Computed values

amorphous In-Ga-Zn-O (In:Ga:Zn = 5:1:3), H atom (neighbours In at 1.81 Å (which has 4 O), In at 1.90 Å (5 O); nearest O at 2.51 and 2.59 Å) at interstitial H (charge -1; as H on metal; nearest metals In at 1.8 Å, In at 1.9 Å, Zn at 2.7 Å, Zn at 3.4 Å and In at 3.4 Å); r²SCAN (remark: such values missed their lab check, which had only other elements; a learned potential made the glass; usually not the lowest form at this charge; includes a lasting rearrangement of the glass); quadrupole coupling C_Q of ²H 0.071 MHz; field-gradient asymmetry η 0.13
Hf0.5Zr0.5O2, polar orthorhombic phase (Pca21), (011) film at +3% biaxial strain, one quasi-random Hf16Zr16O64 cell, lowest unconstrained path found for polarization reversal in 32 formula units; LDA (remark: not checked against measurements; the path passes a structure below both polar states); switching barrier 17.9 meV per formula unit
near-interfacial V_O center in the SiO2 (amorphous)/β-Ga2O3(-201) stack, 1.0 Å into the β-Ga2O3 from interface 1, total charge +2, reaction: H in the O vacancy + H on a nearby anion → the vacancy + H2; HSE (remark: one path at one site in one model; not checked against measurements); forward barrier 1.51 eV; reverse barrier 1.31 eV; reaction energy (final less initial state) 0.20 eV
amorphous In-Ga-Zn oxide (In:Ga:Zn = 1:2:1), In atom (bonded to 5 O; 3.88 Å from the defect) at an O vacancy (charge 0; the missing O was bonded to 2 Ga and 1 Zn; nearest metals Zn at 1.6 Å, Ga at 1.7 Å, Ga at 2.3 Å, Ga at 2.8 Å and Zn at 3.7 Å); r²SCAN (remark: not checked against measurements; a learned potential made the glass; with the core hole its sign may differ); initial-state In 1s binding-energy shift (relative to its element's mean in the defect-free film) -0.01 eV; initial-state In 1s binding-energy shift (relative to the same atom without the defect) -0.12 eV
NbAl3 (niobium trialuminide) (No. 139), Co solute, rich limits set by the pure elements or spontaneous vacancies, ignoring other compounds; RPBE on r2SCAN geometries (remark: the same calculation in r2SCAN missed its lab check); equilibrium activation energy of diffusion by Al vacancies, from its most stable site (Nb-rich) 2.80 eV; equilibrium activation energy of diffusion by Al vacancies, from its most stable site (Al-rich) 4.54 eV
reaction Ru(acac)2(CO)* → Ru(acac)(CO)* + acac* on Ru(10-15), acac: acetylacetonate; harmonic transition-state theory on RPBE//rev-vdW-DF2 (remark: the barrier may be too low, as DFT didn't follow the whole path); log10 of the forward rate constant in s⁻¹ (200 °C) 10.4; log10 of the forward rate constant in s⁻¹ (300 °C) 10.8; log10 of the forward rate constant in s⁻¹ (400 °C) 11.0; log10 of the backward rate constant in s⁻¹ (300 °C, per site at unit coverages) 1.7
clean (001)-oriented C54 TiSi2 surface, Cl atom (bonded to Mo, and to Ti of the surface; one of 3 alike) of intact adsorbed MoOCl4, coverage 0.64 per nm²; r2SCAN ΔSCF on r2SCAN+rVV10 geometries (remark: not checked against measurements; the thin slab distorts; the surface is metastable, as it has a lower form; partly dissociated, with a bond stretched by over 18%; at best metastable, as a reacted form is lower); core-level Cl 2p3/2 binding-energy shift (relative to Cl bonded to Mo in gaseous MoOCl4, after adding the adsorbate-free surface's work function) -3.56 eV; initial-state part of the Cl 2p3/2 shift (relative to Cl bonded to Mo in gaseous MoOCl4, after adding the adsorbate-free surface's work function) -1.35 eV; final-state (screening) part of the Cl 2p3/2 shift (relative to Cl bonded to Mo in gaseous MoOCl4, after adding the adsorbate-free surface's work function) -2.21 eV
adlayer of Cp on Al/Cu-terminated θ-CuAl2(101), 1.41 nm² cell; optB88-vdW//rev-vdW-DF2 (remark: not checked against measurements); mean formation energy per adsorbate (0.7 per nm², against CH4(g) and H2(g)) 5.15 eV; mean formation energy per adsorbate (1.4 per nm², against CH4(g) and H2(g)) 5.17 eV; mean formation energy per adsorbate (2.1 per nm², against CH4(g) and H2(g)) 5.22 eV; mean formation energy per adsorbate (2.8 per nm², against CH4(g) and H2(g)) 5.24 eV; mean formation energy per adsorbate (3.6 per nm², against CH4(g) and H2(g)) 5.39 eV; mean formation energy per adsorbate (4.3 per nm², against CH4(g) and H2(g)) 5.48 eV
clean rutile GeO2(110), ordered monolayer of the thiol C18H38S (R-SH → RS* + H*, R = octadecyl, H* on a surface anion), 4.2 molecules per nm², 3 per cell; optB88-vdW on rev-vdW-DF2 geometries (remark: not checked against measurements; sensitive to the slab's thickness; not every molecule is bonded to the surface; protons moved, so the layer isn't quite the equation's product); reaction energy per molecule (from the uncoated surface and the gas, negative if favourable) -3.18 eV
the reaction NH* + O* → OH* + N* on Al-terminated Ni2Al3(10-11); harmonic transition-state theory on r2SCAN+rVV10//rev-vdW-DF2 (remark: the same calculation in rev-vdW-DF2 missed its lab check on barriers; a much lower path may exist); log10 of the forward rate constant in s⁻¹ (200 °C, per site at unit coverages) -6.6; log10 of the forward rate constant in s⁻¹ (300 °C, per site at unit coverages) -3.2; log10 of the forward rate constant in s⁻¹ (400 °C, per site at unit coverages) -0.8; log10 of the backward rate constant in s⁻¹ (300 °C, per site at unit coverages) -1.3
aqueous conversion of [Hf(C7H5O2)(OH)3(H2O)2] (distorted pentagonal bipyramidal, singlet, ligand bound by 2 carboxyl O) to [Hf(C7H5O2)(OH)3(H2O)] (octahedral, singlet, ligand bound by 2 carboxyl O), balanced by liquid water; ligand, in any protonation state: benzoate; PBE0-D3(BJ)/SMD//B3LYP-D4 with no outer waters (remark: not checked against measurements); standard Gibbs energy change at 25 °C -12.4 kJ/mol
the reaction NiI* → Ni* + I* on Ni/Si-terminated NiSi(010) (axes b < a < c); RPBE//rev-vdW-DF2; activation barrier from the adsorbed reactant 0.25 eV
SiO2(101) (α-cristobalite) with 4.9 F nm⁻², ligand transfer F* + SnCl4 → Cl* + SnFCl3, which hands Cl to a top Si atom (originally bonded to 3 O and 1 F), 1.63 nm² cell; ωB97M-V//r2SCAN+rVV10 (remark: r2SCAN+rVV10 missed its lab check on barriers); activation barrier (from the adsorbed state) 1.57 eV; transition-state energy (relative to the separated reactants) 1.17 eV; reverse barrier (from the adsorbed products) 0.77 eV; overall barrier (largest rise from any state to a later one, desorption included) 1.57 eV
the aqueous cleavage of the Si-N bond of Si(NH2)2(OH)-N(SiH3)2 (a cluster model of silicon nitride) by F⁻ with NH4⁺, 3 further explicit waters, etchant at 1 mol/L, its parts already together, associative path; LC-ωPBE-D3(BJ)/SMD//B3LYP-D4 (remark: this method missed its lab check); Gibbs energy of the third intermediate relative to the separated reactants (adduct, 25 °C) -26.4 kJ/mol; Gibbs energy of the fourth transition state relative to the separated reactants (2 H transfers, 25 °C) 43.5 kJ/mol; Gibbs energy of the fourth intermediate relative to the separated reactants (adduct, 25 °C) 35.5 kJ/mol; Gibbs energy of the fifth transition state relative to the separated reactants (Si-N breaks, 25 °C) 40.1 kJ/mol; Gibbs energy of the product complex relative to the separated reactants (25 °C) -31.1 kJ/mol
adsorbed HCOO on Ir(111) (cyclopentadienyl precoverage 1.9 nm⁻²), 1.61 nm² cell; r2SCAN+rVV10//rev-vdW-DF2 (remark: the same calculation in rev-vdW-DF2 missed its lab check on clean surfaces; the layer has a lower arrangement that the search missed); formation energy (against H2O(g), CH4(g) and H2(g)) 1.15 eV
amorphous In-Ga-Zn oxide (In:Ga:Zn = 3:1:1), O atom (of a hydroxyl; neighbours In at 2.21 Å (which has 6 O), In at 2.23 Å (6 O), In at 2.29 Å (6 O); H at 0.972 Å; 0.97 Å from the defect) at interstitial H (charge +1; as a hydroxyl; nearest metals In at 2.6 Å, In at 2.6 Å, In at 2.6 Å, Ga at 2.7 Å and In at 2.8 Å); LAK on r2SCAN geometries (remark: such values missed their lab check; a learned potential made the glass; includes a lasting rearrangement of the glass); quadrupole coupling C_Q of ¹⁷O -6.66 MHz; field-gradient asymmetry η 0.56
amorphous In-Ga-Zn-O (In:Ga:Zn = 2:1:3), O atom (bonded to 2 In, 1 Ga and 1 Zn; 3.38 Å from the defect) at interstitial H (charge +1; as a hydroxyl; nearest metals Ga at 2.4 Å, Zn at 2.6 Å, Zn at 2.7 Å, In at 2.7 Å and Ga at 3.0 Å); r²SCAN (remark: not checked against measurements; a learned potential made the glass; without the cell's charged background, about 0.2 eV higher per unit of positive charge; with the core hole its sign may differ); initial-state O 1s binding-energy shift (relative to its element's mean in the defect-free film) 0.09 eV; initial-state O 1s binding-energy shift (relative to the same atom without the defect) 0.13 eV
OH adsorbed on bare tetragonal SrTiO3(001), SrO-ended, coverage 0.83 per nm², intact; r2SCAN+rVV10 (remark: the real surface's reconstruction is left out); net Bader charge on the adsorbate -0.62 e; vacuum level shift on adsorption 0.38 eV; magnitude of the adsorbate's Hirshfeld spin moment 0.29 μB
GaP (F-43m) with O on 6.25% of the P sites (1.5×10²¹ cm⁻³), periodic array of neutral dopants, at the undoped r2SCAN lattice, no spin-orbit coupling; HSE06 on r2SCAN geometries (remark: not checked against measurements); share of the conduction band edge on O 0.4 %; spin splitting of the conduction band edge (minority minus majority) 0.031 eV
splitting of Hf(HCl)NCl* into HfNCl* + HCl* on the mixed hafnium/nitrogen-terminated HfN(100) surface; rev-vdW-DF2 (remark: this method missed its lab check; freeing the products takes more than this barrier; a reactant or product has no intact minimum); activation barrier from the adsorbed reactant 0.25 eV
SiBrI* → SiI* + Br* on the Si-terminated Mo5Si3(110) surface; optB88-vdW//rev-vdW-DF2 (remark: not checked against measurements); reaction energy (each species adsorbed separately) -0.46 eV
interstitially incorporated Ir in amorphous In2O3, charge -1, Fermi level at mid-gap, mean over cells' lowest sites; PBEsol on r2SCAN geometries (remark: not checked against measurements; a learned potential made the glass); solution energy (against bulk Ir) 1.79 eV; solution energy (against a free Ir atom) -6.59 eV
H-containing amorphous SiOCN (11 at.% H, simulated as Si40O40N18C10H14), reaction Si-N + H2S → Si-SH + H-N of one molecule with one Si-N bond, at one 1.74 Å bond picked as typical, with the attacked Si bonded to 2 O and 2 N, and the leaving N to 3 Si at angles of 107° and 124° to the bond, with the molecule beside it, before it reacts; r2SCAN+rVV10 (remark: the glass is a bond-switching model); distance from the attacked Si to the leaving N 1.74 Å; distance from the attacked Si to the molecule's S 4.65 Å; distance from the molecule's S to the transferred H 1.35 Å; distance from the leaving N to the transferred H 5.56 Å
the aqueous cleavage of the Si-Si bond of SiH(OSiH3)(SiH3)-SiH3 (a cluster model of silicon's native oxide) by water (helped by H3PO4), 3 further explicit waters, etchant at 1 mol/L, an alternative to the lowest path found, associative path; ωB97M-V/SMD//B3LYP-D4 (remark: this method missed its lab check); Gibbs energy barrier at 25 °C (largest rise from the reactants or any minimum reached first) 126.5 kJ/mol